First-principles data

GGA-PBEsol gives Au₂CuSnTe₄ [I-42m, No. 121] an average DOS within approximately ±0.2 eV of the Fermi level of 0.417 states/eV per atom, a G_Hill of 14.55 GPa, an E_Hill of 40.28 GPa, a stiffness matrix element C11 of 68.12 GPa, a stiffness matrix element C12 of 51.50 GPa and a stiffness matrix element C13 of 52.96 GPa.

GGA-PBEsol gives Cd₈Cu [C2/m, No. 12] an average DOS within approximately ±0.2 eV of the Fermi level of 0.276 states/eV per atom.

mBEEF gives AuCd-type MoPt (+3% biaxial strain in (001), no Poisson relaxation) an average DOS within approximately ±0.2 eV of the Fermi level of 0.721 states/eV per atom, a mean Fermi velocity ⟨vF⟩ of 3.667 10⁵ m/s, an E_strained − E_unstrained of 56.24 meV atom⁻¹ and a mean in-plane stress σ∥ (positive = tensile) of 19.20 GPa.

GW (G0W0@PBEsol) predicts that FeMo [Pm-3m, No. 221] has an average DOS within approximately ±0.2 eV of the Fermi level of 1.097 states/eV per atom and a spin polarization near the Fermi level of 40.17 %.

LDA gives PdPt₄ [C2/m, No. 12] (P = 12 GPa) an average DOS within approximately ±0.2 eV of the Fermi level of 1.787 states/eV per atom.

r²SCAN gives Zr₂Ti₂BiSb [I4mm, No. 107] an average DOS within approximately ±0.2 eV of the Fermi level of 0.622 states/eV per atom, a G_Hill of 38.40 GPa, an E_Hill of 103.8 GPa, a stiffness matrix element C11 of 156.8 GPa, a stiffness matrix element C12 of 95.31 GPa and a stiffness matrix element C13 of 89.00 GPa.

GAM gives Ti₃TaIn₂C₂ [P3m1, No. 156] an average DOS within approximately ±0.2 eV of the Fermi level of 0.368 states/eV per atom.

r²SCAN predicts that Ni₅CoPd₃Pt [Pmm2, No. 25] has an average DOS within approximately ±0.2 eV of the Fermi level of 1.001 states/eV per atom, a spin polarization near the Fermi level of -69.66 % and a highest spin magnetic moment among all atomic sites of 2.119 μB.

PBEsol+SOC predicts that YAgGa [C2/m] has an average DOS within approximately ±0.2 eV of the Fermi level of 0.510 states/eV per atom.

GGA-PBEsol gives Ru₃AlCo₃ [R3m, No. 160] (remark: not the ground state) an average DOS within approximately ±0.2 eV of the Fermi level of 1.229 states/eV per atom, a spin polarization near the Fermi level of -16.71 % and a highest spin magnetic moment among all atomic sites of 1.545 μB.

GGA-PBEsol gives TiAu6Sn [C2/m] an average DOS within approximately ±0.2 eV of the Fermi level of 0.486 states/eV per atom.

MGGAC predicts that PtAgCuAl [Pmmm, No. 47] (+2.25% shear, axes [010] and [100]) has an average DOS within approximately ±0.2 eV of the Fermi level of 0.351 states/eV per atom and a mean Fermi velocity ⟨vF⟩ of 7.565 10⁵ m/s.

LDA gives TaVCo₃Cu [R3m, No. 160] an average DOS within approximately ±0.2 eV of the Fermi level of 1.302 states/eV per atom.

r²SCAN gives Mg₆Pd₂AlGa [Pmm2, No. 25] (uniaxially strained by +0.5% along [010]) an average DOS within approximately ±0.2 eV of the Fermi level of 0.343 states/eV per atom and a longitudinal stress in uniaxial tension (+) or compression (−) of 0.396 GPa.

r²SCAN predicts that Ta₂B [I4/mcm, No. 140] (uniaxially strained by +3% along [100]) has an average DOS within approximately ±0.2 eV of the Fermi level of 0.445 states/eV per atom, an E_strained − E_unstrained of 16.63 meV atom⁻¹ and a longitudinal stress in uniaxial tension (+) or compression (−) of 12.74 GPa.

r²SCAN gives Mg₂Al₆N [Fm-3m, No. 225] (in the unit cell of Mg₂Sc₆N) an average DOS within approximately ±0.2 eV of the Fermi level of 0.228 states/eV per atom, a stiffness matrix element C11 of 0.74 GPa, a stiffness matrix element C12 of 0.19 GPa and a stiffness matrix element C44 of -0.11 GPa.

GFN1-xTB (tight binding) gives Ti4O5 [I4/m] (+2% biaxial strain in the (001) plane, other dimensions held) an average DOS within approximately ±0.2 eV of the Fermi level of 2.488 states/eV per atom, an E_strained − E_unstrained of 8.885 meV atom⁻¹ and a mean in-plane stress σ∥ (positive = tensile) of 5.002 GPa.

AM05 gives Hf2Co2Ag [P4/mbm] an average DOS within approximately ±0.2 eV of the Fermi level of 0.852 states/eV per atom.

r2SCAN+D3(BJ) gives Y₂Pd₃ZnSi₄ [P-4m2, No. 115] an average DOS within approximately ±0.2 eV of the Fermi level of 0.283 states/eV per atom.

GGA-PBEsol predicts that Sc₆BC [P2/m, No. 10] (+0.8% isotropic strain within the (001) plane) has an average DOS within approximately ±0.2 eV of the Fermi level of 1.196 states/eV per atom, an E_strained − E_unstrained of 1.054 meV atom⁻¹ and a mean in-plane stress σ∥ (positive = tensile) of 1.257 GPa.

GGA-PBEsol predicts that LaZn₂GeC [Cmcm, No. 63] (+1.6% biaxial strain in (001), no Poisson relaxation) has an average DOS within approximately ±0.2 eV of the Fermi level of 0.409 states/eV per atom, an E_strained − E_unstrained of 5.376 meV atom⁻¹ and a mean in-plane stress σ∥ (positive = tensile) of 3.089 GPa.

vdW-DF3-opt2 predicts that Cd6Rh2Pt [P-3m1] has an average DOS within approximately ±0.2 eV of the Fermi level of 0.402 states/eV per atom.

r²SCAN predicts that CuNi₂In₂ [P-3m1, No. 164] has an average DOS within approximately ±0.2 eV of the Fermi level of 0.560 states/eV per atom.

optB88-vdW gives MnB [Cmcm, No. 63] an average DOS within approximately ±0.2 eV of the Fermi level of 0.648 states/eV per atom, a mean Fermi velocity ⟨vF⟩ of 2.574 10⁵ m/s, a spin polarization near the Fermi level of 17.81 % and a highest spin magnetic moment among all atomic sites of 1.678 μB.